Calculated properties

TiFe2Ir (F-43m) by DFT (r2SCAN) -> logarithmic volume derivative of the magnetic moment 1.09, bulk modulus 199 GPa